CH3N(C)CH2* → CH3N(C)CH* + H* on W(110) | harmonic transition-state theory on r2SCAN+rVV10//rev-vdW-DF2 (remark: the same calculation in rev-vdW-DF2 missed its lab check on barriers) | decadic logarithm of the forward rate coefficient in s⁻¹ at 200 °C: 10.6 | decadic logarithm of the forward rate coefficient in s⁻¹ at 300 °C: 11.1 | decadic logarithm of the forward rate coefficient in s⁻¹ at 400 °C: 11.4 | log10 of the reverse rate constant in s⁻¹ at 300 °C, per site at unit coverages: 4.4
low-density amorphous structure of InGaZnO4 at 5.53 grams per cubic centimetre, In atom (neighbours O at 2.06, 2.07, 2.07 and 2.08 Å; nearest metal In at 3.26 Å; 2.54 Å from the defect) at an O vacancy (charge +1; the missing O was bonded to 4 In; nearest metals In at 2.2 Å, In at 2.3 Å, In at 2.5 Å, In at 2.5 Å and Ga at 3.5 Å) | LAK on r2SCAN geometries (remark: not checked against measurements; a learned potential made the glass; the isotropic part lacks core polarization; this form is never the stable one in HSE06) | isotropic part of the ¹¹⁵In hyperfine tensor: 44.7 MHz | weakest principal hyperfine coupling to the indium-115 nucleus: 43.2 MHz | ¹¹⁵In hyperfine coupling tensor principal component (intermediate in magnitude): 44.6 MHz | largest-magnitude principal value of the ¹¹⁵In hyperfine tensor: 46.3 MHz